DFT results

AK13 predicts that a neutral Zn vacancy in ordered Cd0.6Zn0.4S0.6Te0.4 [I-4m2] (30-atom supercell) has a calculated maximum bandgap in the neighbourhood of the Fermi energy of 2.032 eV and a calculated energy separation between the highest filled and lowest empty states of 0.000 eV.